[PET-OMat-S (machine-learned potential)] Tl2NbO3F (space group I4mm), -0.5% uniaxial strain along [100]: energy relative to the unstrained cell = 0.186 meV/atom, uniaxial stress, positive in tension = -0.653 GPa
[SevenNet-0 (machine-learned potential)] BC2V6 (space group R-3), -1% biaxial strain in the (0001) plane: energy relative to the unstrained cell = 1.641 meV/atom, mean in-plane stress, positive in tension = -2.511 GPa
[EAM (force field)] TiAl3-type TaPd3, +1% (110) biaxial strain, out-of-plane dimension fixed: energy relative to the unstrained cell = 4.258 meV/atom, mean in-plane stress, positive in tension = 4.191 GPa
[PBEsol] corundum-type Mg4Ta2O9 (space group P-3c1), -1% biaxial strain in the (11-20) plane: energy relative to the unstrained cell = 2.175 meV/atom, mean in-plane stress, positive in tension = -3.001 GPa
[rigid-ion Morse (force field)] orthorhombic barium calcium titanium oxide (BaCaTi2O6) (space group #38), +3% (010) biaxial strain (remark: doubtful): energy relative to the unstrained cell = 22.33 meV/atom, mean in-plane stress, positive in tension = 9.388 GPa
[MACE-MPA-0 (machine-learned potential)] 27H-SiC (space group #156), +1% (0001) biaxial strain, out-of-plane dimension fixed: energy relative to the unstrained cell = 3.827 meV/atom, mean in-plane stress, positive in tension = 5.708 GPa
[SevenNet-0 (machine-learned potential)] LiTiPb2O6 (space group R3), -1.5% uniaxial strain along [1-100]: energy relative to the unstrained cell = 1.131 meV/atom, uniaxial stress, positive in tension = -1.834 GPa
[r²SCAN] orthorhombic In6PAs5 (space group #21), +3% (100) biaxial strain, out-of-plane dimension fixed: energy relative to the unstrained cell = 18.85 meV/atom, mean in-plane stress, positive in tension = 3.382 GPa
[TM] cubic BaZrO3, -3% (110) biaxial strain, out-of-plane dimension fixed: energy relative to the unstrained cell = 36.03 meV/atom, mean in-plane stress, positive in tension = -13.48 GPa
[PBEsol] LiS (space group P63/mmc), +4.5% biaxial strain in the (0001) plane, other dimensions held: energy relative to the unstrained cell = 18.36 meV/atom, mean in-plane stress, positive in tension = 3.920 GPa
[PET-MAD-S 1.6 (machine-learned potential)] cubic indium sulfide (In3S4) (space group #227), uniaxial [001] strain of +0.5%: energy relative to the unstrained cell = 0.060 meV/atom, uniaxial stress, positive in tension = 0.167 GPa
[PET-OMAD-S (machine-learned potential)] orthorhombic intermetallic Nb3Mo2Ru (space group #65), -1.5% (001) biaxial strain: energy relative to the unstrained cell = 9.471 meV/atom, mean in-plane stress, positive in tension = -6.448 GPa